- ScAs (P63/mmc), neutral Sc vacancy, 32-atom cell: mBEEF average DOS within approximately ±0.4 eV of the Fermi level 0.266 states/eV per atom
- Rh4SiP (R-3m), S substituting for P (SP), sublattice concentration 1/4: r2SCAN average DOS within approximately ±0.4 eV of the Fermi level 0.456 states/eV per atom
- SrRu2BGe2 (P4/mmm), Ba substituting for Sr (BaSr), sublattice concentration 1/4: optB88-vdW average DOS within approximately ±0.4 eV of the Fermi level 0.438 states/eV per atom
- Ca3Cu4Ga4 (I-43m): r2SCAN+D4 average DOS within approximately ±0.4 eV of the Fermi level 0.417 states/eV per atom
- La2Ru2SnSi (P4mm): optB88-vdW average DOS within approximately ±0.4 eV of the Fermi level 0.729 states/eV per atom
- BaTeSe2 (P4mm): r2SCAN (remark: doubtful: the k-mesh, or the interpolation on it, may be too coarse) average DOS within approximately ±0.4 eV of the Fermi level 0.111 states/eV per atom
- YMnRuC2 (I-4m2), neutral Ru vacancy (VRu), cell size N_atoms = 25: r2SCAN (remark: doubtful: it relaxed to a cell whose proportions differ from the given one's by over 8%) average DOS within approximately ±0.4 eV of the Fermi level 0.446 states/eV per atom, spin polarisation in the vicinity of the Fermi level -3.44 %, cell spin magnetic moment 11.41 μB, maximum local spin moment 2.533 μB
- ZrNbMoN3 (P-3m1), neutral H interstitial (H(i)), cell size N_atoms = 48: r2SCAN average DOS within approximately ±0.4 eV of the Fermi level 0.368 states/eV per atom
- NbW3Se6Te2 (P3m1): HSE06 average DOS within approximately ±0.4 eV of the Fermi level 0.194 states/eV per atom
- NiPdIr4Si4 (C2/m): LDA average DOS within approximately ±0.4 eV of the Fermi level 0.440 states/eV per atom
- LaCu6Si2 (P4/mmm), neutral Si vacancy (VSi), cell size N_atoms = 36: HISS average DOS within approximately ±0.4 eV of the Fermi level 0.283 states/eV per atom
- Nb2Co3Ge (P6_3/mmc): HSE06 average DOS within approximately ±0.4 eV of the Fermi level 0.663 states/eV per atom
- Y6RhZn (C2/m), Ag substituting for Zn (AgZn), sublattice concentration 1/4: PBEsol average DOS within approximately ±0.4 eV of the Fermi level 1.222 states/eV per atom
- Ba2AgGa3 (Fmmm), Sr substituting for Ba (SrBa) (next to 2 Ag and 10 Ga), sublattice concentration 1/8: HSE06 average DOS within approximately ±0.4 eV of the Fermi level 0.533 states/eV per atom
- Ca3Pt7Zn2 (C2/m), neutral Pt vacancy (7-fold site), 36-atom cell: r2SCAN+SOC average DOS within approximately ±0.4 eV of the Fermi level 0.467 states/eV per atom
- ScZrPd4Ga2 (P-6m2): PBEsol average DOS within approximately ±0.4 eV of the Fermi level 0.559 states/eV per atom
- Ge5Si2C (Pm), P substituting for Ge (PGe) (site 3 of 5), sublattice concentration 1/20: PBEsol average DOS within approximately ±0.4 eV of the Fermi level 0.165 states/eV per atom
- TiVWMn (F-43m): PBEsol average DOS within approximately ±0.4 eV of the Fermi level 1.076 states/eV per atom
- TaNbC2 (R3m), O substituting for C (OC) (site 2 of 8), 12.5% O substitution: LAK average DOS within approximately ±0.4 eV of the Fermi level 0.340 states/eV per atom
- Cu2Cr3AsS8 (R-3m), neutral Cr vacancy (VCr), cell size N_atoms = 28: PBEsol average DOS within approximately ±0.4 eV of the Fermi level 0.507 states/eV per atom, spin polarisation in the vicinity of the Fermi level 39.61 %, cell spin magnetic moment 9.658 μB, maximum local spin moment 2.388 μB
- α-Pt2Si, Co substituting for Pt (CoPt), sublattice concentration 1/16: WC (remark: doubtful: the cell's symmetry or starting geometry may have kept it from a lower structure) average DOS within approximately ±0.4 eV of the Fermi level 0.422 states/eV per atom
- 3R-LiTiS2 (R-3m), neutral Ti vacancy, 52-atom cell: HSEsol average DOS within approximately ±0.4 eV of the Fermi level 0.325 states/eV per atom
- FeNi2W (P4/mmm): HSE06 average DOS within approximately ±0.4 eV of the Fermi level 0.488 states/eV per atom
- L12-ordered Au3Cu, Ge substituting for Cu (GeCu), sublattice concentration 1/8: r2SCAN average DOS within approximately ±0.4 eV of the Fermi level 0.309 states/eV per atom